{"compound": "asymmetric 61.9° grain boundary (1 -5 5)/(-7 -1 1) (Σ17) in bcc Ta", "method": "r2SCAN meta-GGA", "remark": "not checked against measurements; may depend on the cell's size", "GBE [J/m^2]": 1.36}